| compound | space group | case | functional | c-axis lattice thermal conductivity at 300 K (BTE, PBEsol) [W/m·K] |
|---|---|---|---|---|
| Ga₂Se₂Te | I4₁md | temperature: 300 | DFT-PBEsol | 1.49 |